Simulation summary

## W (tungsten) in Im-3m, No. 229, ordered alloy formed by replacing 1 out of every 16 W atoms with Pb, neutral W15Pb supercell, space group Pm-3m
r2SCAN meta-GGA results
remark: good to about 1 Å³
misfit volume per Pb solute atom with respect to the pure host: 5.7 Å3